Calculated properties

elementary step *AlH → *Al + *H on W(110) by RPBE//rev-vdW-DF2 (remark: this method puts whole depositions too far uphill) => reaction energy for separately adsorbed reactants and products -0.36 eV
adsorbate-free Mo(110) paired with AlN(0001) bearing one NH2 or NH3 on each surface Al atom in a 3:1 ratio, initial uptake of MoO2Cl2 after the inhibitor (dimethylamino)trimethylsilane (100 Pa; a full layer wherever it stays), precursor gas at 10 Pa by transition-state theory on rev-vdW-DF2//r2SCAN+rVV10 (no better than guessing on published processes) (remark: this method missed its lab check on sticking probabilities; first steps on ideal surfaces, not a film's selectivity; the limits are for a further step that takes 1 s or no time; this approach missed its lab check on selectivity; uptake on AlN is rough; uptake on Mo(110) may be too high) => lower bound on log10 of the ratio of uptake rates, Mo(110) to AlN, at 250 °C 3.9, lower bound on log10 of the ratio of uptake rates, Mo(110) to AlN, at 400 °C 4.4, lower bound on log10 of the ratio of uptake rates, Mo(110) to AlN, at 550 °C 4.6, upper estimate of log10 of the uptake rate on Mo(110) relative to AlN at 250 °C 7.1, upper estimate of log10 of the uptake rate on Mo(110) relative to AlN at 400 °C 6.8, upper estimate of log10 of the uptake rate on Mo(110) relative to AlN at 550 °C 6.6
non-crystalline HfO2 carrying 6.7 OH per nm² of surface, surface Hf atom (bonded to 7 O; 2.6 Å below the adsorbate-free surface's top heavy atom) beside intact adsorbed Hf(NMe2)4, surface coverage 0.84 nm⁻² by r2SCAN+rVV10 (remark: one small patch, and a learned potential made the glass; at best metastable, as a reacted form is lower; a bond of the surface opens) => smallest bond length d(Hf–O) 1.99 angstrom, length of the longest hafnium–oxygen bond 2.53 angstrom
the reaction EtCpH* → (EtCp)* + H* on Ni-terminated δ-Ni2Si(100) (axes b < a < c), EtCpH: 1-ethylcyclopentadiene by optB88-vdW//rev-vdW-DF2 (remark: the same calculation in rev-vdW-DF2 missed its lab check) => activation energy from the adsorbed reactant 0.91 eV, E_TS relative to the gas-phase reactant -1.28 eV
Re(0001) with 3.8×10¹⁴ Cl/cm² on its terrace, etch step *ReCl4 + *Cl → ReCl5(g) (the Re is an adatom, and takes Cl from the terrace), simulation cell with a 1.05 nm² cross-section parallel to the surface by RPBE//r2SCAN+rVV10 (remark: not checked against measurements; a higher saddle may lie on the way; the open-shell product is less sure) => overall activation energy with desorption included, taken as the largest climb from any state to a later one 2.91 eV
otherwise clean Si(001)-(2×1) with one subsurface Ge atom directly below the reaction site, reaction SiH2* → SiH* + H* (decomposition of an adsorbed fragment; the group's H moves to a surface Si atom that is bonded to its site) bridging neighbouring atoms of two dimers in one row (Si and Si), cell cross-section 2.36 nm² parallel to the surface by RPBE//r2SCAN+rVV10 (remark: r2SCAN+rVV10 missed its lab check on barriers; a state with two lone dangling bonds may have a lower, spin-polarized form) => activation energy 0.78 eV, reverse reaction barrier 0.63 eV
amorphous MoO3 surface bearing 4.1 OH groups per square nanometer, a model of the native oxide on Mo metal, reaction [C6H6N]* + Hf(NMe2)4 → NMe2* + [C6H6N]Hf(NMe2)3 (Hf(NMe2)4 = tetrakis(dimethylamido)hafnium) at a full inhibitor layer of aniline (bound by aniline + OH* → C6H6N* + H2O; 2.7 per nm²), cell footprint 1.46 nm² by rev-vdW-DF2//r2SCAN+rVV10 (remark: not checked against measurements; one patch of a glass that a learned potential made) => reaction energy including product desorption, relative to the separated reactants 0.29 eV
polar orthorhombic ZrO2 (S.G. 29, Pca21), 3.12% O site vacancies, uncompensated, (001) film, biaxial misfit strain 0%, Zr32O62 computational cell by DFT (PBEsol) (remark: not checked against measurements) => tr(ε^S)/3 (static, relative) 26.2, out-of-plane static dielectric constant at fixed strain 27.1, ⟨ε_∞⟩ 6.09, low-frequency dielectric constant along [100], the long axis, at constant strain 23.1, static relative permittivity ε_r along the b axis at constant strain 28.5, ε_c at fixed strain (static, polar axis) 27.1
hexagonal ruthenium (P63/mmc), Cr on Ru's site at the coherent twin boundary on (10-12) by RPBE on r2SCAN geometries (remark: not checked against measurements; the guest's magnetic state differs between sites; this method finds another magnetic state) => ΔE_seg (smaller-volume site in the fault plane, negative = segregation favored) -0.434 eV
SiF3I(ads) → SiF3(ads) + I(ads) on Si-terminated C54-phase TiSi2(111) by RPBE//rev-vdW-DF2 (remark: not checked against measurements) => reaction energy for separately adsorbed reactants and products -0.59 eV
ferroelectric Pca2_1 HfO2(001) film sandwiched between Pd(111) electrodes under short-circuit conditions, thickness 8 cation planes, fcc-Pd strained in plane to the ferroelectric, atomically sharp interfaces, monodomain, polarization with respect to the cubic fluorite phase by r2SCAN+rVV10 (remark: not checked against measurements; the electrode is strained by up to 5.3%; an electrode reconstructed) => out-of-plane zero-field polarization of the structure at the film center, relative to cubic fluorite 60.6 μC/cm2, electric displacement field (D) at the film midplane 61.7 μC/cm2, out-of-plane strain ε_zz in the middle of the film (vs. bulk at the same in-plane lattice constants) -0.3 %
gas-phase electron–InBrI collision process yielding the InI⁺ fragment ion, a neutral Br atom and 2 free electrons by r2SCAN-D4//ωB97X-D3(BJ) (remark: not checked against measurements) => thermochemical threshold at 0 K 10.48 eV
cubic ruthenium monosilicide (Pm-3m), Ge replacing Ru by RPBE + defect scattering theory (remark: not checked against measurements) => dilute-limit defect resistivity per at.% 4.89 μΩ cm per at.%
gaseous W(CO)(N2), name: carbonyl(dinitrogen)tungsten by ωB97M-V//ωB97X-D3(BJ) (remark: a ground state's spin is unsure) => ground state multiplicity M 5
gas-phase reaction CH3CHCHN(CH3)CH3 → CH3CHCHNCH3 + CH3 by optB88-vdW//PBE0-D3(BJ) => reaction enthalpy at 298 K 259.1 kJ mol⁻¹
three-layer MoSe2/MoSe2/WSe2 van der Waals heterostructure in the AbA CaC AcA configuration (listed from the bottom up), stacking listed bottom to top, anions in uppercase, layers strained to a common in-plane lattice constant by r2SCAN+rVV10 (remark: not checked against measurements) => layer 2 contribution to the CBM (layers counted from the bottom) 61 %, layer 3 contribution to the CBM (layers counted from the bottom) 11 %